First-principles data

Q: What does harmonic transition-state theory on r2SCAN+rVV10//rev-vdW-DF2 give for MoCl$_5$(ads) → MoCl$_4$(ads) + Cl(ads) on Mo(110) at an O precoverage of 10.7 nm⁻² (1.12 nm² surface supercell) (remark: the same calculation in rev-vdW-DF2 missed its lab check on clean surfaces' barriers; it may split as it lands; a ligand has nearly left the adsorbed molecule; the layer has a lower arrangement that the search missed; the layer rearranges into a higher form than its reference, and a lower one may exist; further bonds break past the saddle)?
A: The log₁₀(k_−1/s⁻¹), reverse step, per site with θ = 1 for each reacting adsorbate, T = 300 °C is -7.3.